Calculated properties

| Formula | Case | Method | Result |
|---|---|---|---|
| Al(CH3CH(CH2)CH3)F2 adsorbed on Al/Rh-terminated RhAl(110) | - | rev-vdW-DF2 | closest Al(ads)–Rh(surf) contact 2.46 Å; minimum Al(ads)-Al(surf) bond distance 2.86 Å; closest F(ads)–Al(surf) contact 1.91 Å; intra-adsorbate Al–C bond length 1.96 Å; longest intra-adsorbate C-C bond length 1.54 Å; d_max(Al-F) within the adsorbate 1.84 Å |
| Al(hfac) adsorbed on Rh(111) | hfac: hexafluoroacetylacetonate | rev-vdW-DF2 | closest Al(ads)–Rh(surf) contact 2.46 Å; closest C(ads)–Rh(surf) contact 2.14 Å; closest O(ads)–Rh(surf) contact 2.18 Å; d_max(Al-O) within the adsorbate 1.87 Å; d_max(O-C) within the adsorbate 1.41 Å; longest intra-adsorbate C-C bond length 1.53 Å |